Crystal  Space group  Case  Functional  Result
Ni3Cd2Sn2  C2/m  -  PET-OMat-S (machine-learned potential)  energy of formation -0.07 eV per atom
Rh  -  (311)-oriented film, roughly 11 Å in thickness, outermost Rh sites occupied by Ru  DFT-PBEsol  work function 4.81 eV